Computed values

According to PBE+D3, In3GaN4 in P-43m has an alloy formation enthalpy from the F-43m parent compounds InN and GaN of 33.06 meV atom⁻¹.
According to GGA-PBEsol, InGaN2 in P-4m2 (remark: doubtful: it includes the strain energy of another functional's geometry) has an alloy formation enthalpy from the F-43m parent compounds InN and GaN of 46.06 meV atom⁻¹.